MACE-MPA-0+D3(BJ) (machine-learned potential) run on Cd4S4Se3Zn3 (R3m, No. 160), Br_S defect (site 3 of 4), on 1 of 12 sublattice sites finished: energy of substitution = 0.3 eV
r2SCAN run on Ge5Si6Sn5 (Cm, No. 8), Sb_Ge defect (site 2 of 5), 10% Sb doping finished: cell parameter a = 28.14 Å, b-axis length = 4.186 Å, unit-cell parameter c = 7.212 Å, average of the 4 shortest interatomic distances from the doping site = 2.679 Å, change in cell volume per atom = 1.841 %